(CH3)3CNH* dissociation to (CH3)3CN* + H* at the (111) surface of molybdenum was studied in harmonic transition-state theory on rev-vdW-DF2 (remark: this method missed its lab check on barriers), where its lg(k_fwd/s⁻¹) at 200 °C equals 5.5, its lg(k_fwd/s⁻¹) at 300 °C equals 6.9, its lg(k_fwd/s⁻¹) at 400 °C equals 8.0 and its log₁₀(k_−1/s⁻¹), reverse step, per site with θ = 1 for each reacting adsorbate, T = 300 °C equals 3.8.
a single Mo atom adsorbed at the B step edge (triangular microfacet) of Ir(111) was studied in DFT-PBEsol (remark: the same calculation in r2SCAN+rVV10 missed its lab check on metal adatoms), where its adatom binding energy at the foot of the step, relative to the free atom (negative if bound) equals -6.939 eV.
Within r²SCAN+rVV10, P21/c-phase Hf0.5Zr0.5O2 with 3.12% of the cation sites taken by Ta and 1.56% of the anion sites taken by N (stress-free, one quasi-random Zr16Hf15TaO63N cell) is found to have a Z*(Ta), mean of 5.97 e, a Z*(Hf), mean of 5.21 e, a Z*(Zr), mean of 5.25 e, a Z*(O), mean of -2.62 e and a Z*(N), mean of -3.18 e.
Within HSE06-D3(BJ)//r²SCAN+rVV10, the etch step *GaCl2 + *N + HF(g) + HF(g) → *GaCl2-F + *N-H + HF(g) (HF splitting its H-F bond over GaCl2 and N, with a second HF as the proton's relay) on GaN(0001), with three Cl for every four top Ga atoms (1.05 nm² cell) (remark: not checked against measurements; other bonds change too; the polar slab has an unscreened field) is found to have a ΔE (separated reactants → separated products, best site) of 0.57 eV.
An In atom (neighbours O at 2.10, 2.21, 2.22, 2.22 and 2.33 Å; H at 1.88 Å; nearest metal Ga at 3.04 Å; 1.88 Å from the defect) at an O vacancy holding two H (charge 0; as two H on metals; the missing O was bonded to 3 In and 1 Ga; nearest metals Ga at 1.9 Å, In at 2.2 Å, In at 2.3 Å, In at 2.5 Å and In at 3.4 Å) in a-In-Ga-O (cation ratio In:Ga = 2:1) was studied in HSE06 ΔSCF on r²SCAN geometries (remark: not checked against measurements; a learned potential made the glass), where its In 3d core-level shift (CLS) from the mean In binding energy in the pristine film equals 0.43 eV.
Within DFT (r2SCAN), an O atom (bonded to 1 In and 3 Zn at 1.92 to 2.29 Å) in amorphous InGaZnO4 of low density (5.53 g/cm³) (defect-free, quenched sample 3) (remark: such values missed their lab check; a learned potential made the glass) is found to have an electric quadrupole coupling constant C_Q of the O-17 nucleus of -1.81 MHz and an electric field gradient asymmetry parameter of 0.23.
Within LAK on r²SCAN geometries, an In atom (bonded to 6 O; 3.60 Å from the defect) at an O vacancy holding one H (charge -1; as H on metal; the missing O was bonded to 4 In; nearest metals Ga at 1.6 Å, In at 2.2 Å, In at 2.3 Å, In at 2.6 Å and In at 3.7 Å) in amorphous In-Ga oxide (In:Ga = 3:1) (remark: such values missed their lab check, which had only other elements; a learned potential made the glass; it may ionize in a larger cell; metals trap two of the electrons, and in HSE06 such forms are almost never as stable as charge +1) is found to have a ¹¹⁵In NQCC (C_Q) of 206 MHz.
the vapor-phase conversion of ZrCl4 and SiH(CH3)3 into ZrHCl3 and SiCl(CH3)3 by exchange of ligands was studied in PW6B95-D3(BJ)//ωB97X-D3(BJ) (remark: not checked against measurements; the saddle lies below the separated products), where its H(TS) − H(separated reactants) at 298 K on the singlet (S = 0) surface equals 84.3 kJ mol⁻¹.
Within r²SCAN+rVV10, tetragonal (P42/nmc) ZrO2 with Nb on 12.5% of the cation sites and compensating vacancies on 3.12% of the cation sites (stress-free, one quasi-random Zr27Nb4O64 cell) is found to have an effective coordination number of Nb of 5.2, a mean interatomic distance from Nb to its bonded neighbors of 1.967 Å, an effective coordination number of Zr of 6.5, a mean interatomic distance from Zr to its bonded neighbors of 2.144 Å, an effective coordination number of O of 3.1 and a mean interatomic distance from O to its bonded neighbors of 2.115 Å.
Va_Ti-mediated W_Ti diffusion in C1 N1 Ti2 (space group I41/amd, #141) (an ordered alloy) was studied in DFT (r2SCAN) (remark: not checked against measurements), where its solute–vacancy binding energy (positive = attractive) equals 0.45 eV.
the gas-phase reaction Co(acac)(cod) + NH3 → Co(NH2)(cod) + Hacac (acac: acetylacetonato, cod: 1,5-cyclooctadiene) was studied in ωB97M-V//PBE0-D3(BJ) (remark: not checked against measurements; a ground state's spin is unsure), where its 298 K reaction enthalpy equals 146.6 kJ mol⁻¹, its Gibbs free energy of reaction at 298 K and 1 bar equals 132 kJ mol⁻¹, its Gibbs free energy of reaction at 500 K and 1 bar equals 120 kJ mol⁻¹ and its Gibbs free energy of reaction at 700 K and 1 bar equals 108 kJ mol⁻¹.
Bis(tert-butylimido)bis(dimethylamido)molybdenum adsorbed on a full inhibitor layer of acetylacetone (enol) (bound by Hacac + OH* → C5H7O2* + H2O; 3.6 per nm²), less one molecule per cell, on amorphous Al2O3 with 7.2 OH per nm² (1.11 nm² cell, gas at 10 Pa) was studied in transition-state theory on ωB97M-V//r²SCAN+rVV10 (remark: not checked against measurements; crowded by its periodic images; one patch of a glass that a learned potential made; the slab has a lower form; with estimated vibrations), where its log10(θ) at adsorption-desorption equilibrium for the intact molecule, 250 °C, reactions ignored equals -4.7.
Within hybrid DFT (HSE06), a-InGaZnO (In:Ga:Zn = 2:2:1) with one O atom replaced by Cl (at an O site originally bonded to Ga at 1.93 Å, In at 2.09 Å, Zn at 2.15 Å, In at 2.15 Å, Fermi level at the conduction band minimum, against ½Cl2 and ½O2) (remark: a learned potential made the glass; not checked against measurements; one site in one model; includes a lasting rearrangement of the glass) is found to have a ΔEf (charge -1) of 3.43 eV.
a rutile TiO2 supercell (16 formula units) containing 1 oxygen vacancy and 2 Al substituting for Ti (lowest arrangement found, (110) film at -2% biaxial strain, space group Fmm2) was studied in DFT-PBEsol (remark: not checked against measurements; the rutile cell can't hold a distortion that may lower it; for one orientation of the dopants), where its lowest zone-center optical phonon frequency of the 47-atom cell without LO-TO splitting equals 75 1/cm and its frequency of the highest zone-center optical mode (47 atoms per cell, no LO/TO splitting) equals 900 1/cm.
Within r²SCAN+SOC + Boltzmann transport with a constant mean free path, Ag1 Bi1 Ca1 (space group P63/mmc, #194) (r2SCAN structure) (remark: not checked against measurements; without dispersion, so weakly bound layers or chains may lie too far apart; its Fermi surface is small, so slight doping could change this greatly) is found to have a transverse Lorentz-force magnetoresistance Δρ/ρ (mean over three axes, B × MFP = 100 T nm) of 3.2 %, a transverse Lorentz-force magnetoresistance Δρ/ρ (mean over three axes, B × MFP = 1000 T nm) of 140 %, a relative resistivity change from orbital motion in a longitudinal magnetic field, averaged over three axes at Bℓ = 100 T nm of 0.63 % and a relative resistivity change from orbital motion in a longitudinal magnetic field, averaged over three axes at Bℓ = 1000 T nm of 10 %.
Within r²SCAN-D4//ωB97X-D3(BJ), an intermediate of the gas-phase ligand exchange BCl3 + AlI3 → BCl2I + AlClI2 (singlet, with both the old and the new bonds) (remark: not checked against measurements) is found to have an enthalpy change from the free reactants at 298 K of -10.4 kJ mol⁻¹.
Within ωB97M-V//ωB97X-D3(BJ), the gas-phase reaction Ru(tmm)(CO)2 + Si(NH2)(OSiH3)3 → RuH(NHSi(OSiH3)3)(tmm)(CO)2 (second reactant: a molecular model of an amino group on oxide; surface modeled: silicon oxynitride; tmm: trimethylenemethane) (remark: not checked against measurements; the saddle lies below the product) is found to have a H(TS) − H(separated reactants) at 298 K on the singlet (S = 0) surface of 69.9 kJ mol⁻¹.
Si substituting for Mo at the coincidence interface of tetragonal MoSi2(110) with bcc Ta(110) (one antisite atom per 1.06 nm², matched at 3:7 surface cells, rotated by 24.7°, Ta strained by 1.4% and -3.1%) was studied in DFT (r2SCAN) (remark: this method missed its lab check; an idealized interface, with no sites tried inside the Ta; the conductor would break within itself first), where its Rice–Wang change in the work of separation per antisite atom on the MoSi2 fracture surface (negative if embrittling) equals -1.42 eV and its change in work of separation normalised per unit area, antisite on the MoSi2 fracture surface equals -0.21 J m-2.
Within DFT (r2SCAN), a Ga atom (bonded to 4 O; 3.89 Å from the defect) (the lower in coupling of 2 such) at an O vacancy holding two H (charge 0; as two H on metals; the missing O was bonded to 4 In; nearest metals In at 1.9 Å, In at 2.2 Å, In at 2.4 Å, In at 2.4 Å and Ga at 3.4 Å) in amorphous In-Ga-Zn-O (In:Ga:Zn = 3:1:2) (remark: such values missed their lab check; a learned potential made the glass) is found to have a ⁷¹Ga quadrupolar coupling constant C_Q of -12.7 MHz and an electric field gradient asymmetry parameter of 0.69.
Within r²SCAN with HSE06 band edges, the point defect B_Hf in Hf1 O4 Si1 (space group I41/amd, #141) (remark: a further charge may be stable; this method missed its lab check) is found to have a maximum stable charge state, q_max of 3 e and a lowest stable charge state of -1 e.
an O_3≡Si• defect near the SiO2/Si(001) interface (model 2) (2.6 Å into the amorphous SiO2 from interface 1, total charge 0, reaction: Si-H + H′2 → Si-H′ + HH′) was studied in HISS + transition-state theory with a kT/h prefactor (remark: one path at one site in one model; the same calculation in HSE06 missed its lab check), where its common logarithm of the forward rate coefficient in s⁻¹, with zero-point correction, at 125 °C equals -24.8, its common logarithm of the forward rate coefficient in s⁻¹, with zero-point correction, at 400 °C equals -9.1, its log10 of the ZPE-corrected reverse rate constant in s⁻¹ at 125 °C equals -23.9 and its log10 of the ZPE-corrected reverse rate constant in s⁻¹ at 400 °C equals -8.7.
Within r²SCAN+rVV10, a P4mm KNbO3(001) slab between two NiO2-terminated LaNiO3(001) electrodes held at the same potential (17 cation planes thick, ending in KO, cubic perovskite LaNiO3 strained to fit the film, abrupt single-domain model, planes counted from the interface that the polarization points away from) (remark: not checked against measurements) is found to have an out-of-plane polar off-centering of cations relative to anions in cation plane 13 of 0.07 Å, an out-of-plane polar off-centering of cations relative to anions in cation plane 14 of 0.12 Å, an out-of-plane polar off-centering of cations relative to anions in cation plane 15 of 0.07 Å, an out-of-plane polar off-centering of cations relative to anions in cation plane 16 of 0.13 Å and an out-of-plane polar off-centering of cations relative to anions in cation plane 17 of 0.10 Å.
Within r²SCAN+rVV10, one Ag atom on free-standing monolayer GaS with one S vacancy in the upper face (at the transition state for passing through) is found to have an out-of-plane position relative to the sheet center plane of -1.28 Å, a QTAIM charge of Ag of 0.16 e, an Ag magnetic moment (Hirshfeld) of 0.05 μ_B, a total spin moment of the cell of 1 μ_B, a shortest Ag–S distance d_min of 2.38 Å and a shortest Ag–Ga distance d_min of 2.39 Å.
Within r²SCAN with semicore states, a Zn atom (bonded to 5 O at 2.00 to 2.24 Å) in amorphous In-Ga-Zn oxide (In:Ga:Zn = 1:1:4) (defect-free, quenched sample 1) (remark: such values missed their lab check; a learned potential made the glass) is found to have a ⁶⁷Zn quadrupole coupling constant (C_Q) of 14.2 MHz.